Calculated properties

When the Ti-Pt-In compound Ti6PtIn (Pm-3) (under 1.5 GPa) is calculated with AM05, the volume is 16.1 Å³/atom.

We ran DFT (PBEsol) on rubidium aluminum sulfide (RbAlS2) (P42/m) and found that its lowest optical phonon at the zone centre (negative if imaginary) is 32.93 cm⁻¹, its onset of strong absorption (10 per μm) is 4.378 eV, its reflectance at 589 nm is 9.580 %, its refractive index at 589 nm is 1.897, its extinction coefficient at 589 nm is 0.000 and its refractive index at 193 nm is 2.300.

When uranium cobalt silicide (UCo5Si3) (P4/mmm) is calculated with PET-OMat-S (machine-learned potential), the lowest optical phonon at the zone centre (negative if imaginary) is 95.20 cm⁻¹.

When HfVBr6 (P-31m) (spins parallel) is calculated with r²SCAN+D3(BJ), the volume is 30.2 Å³/atom.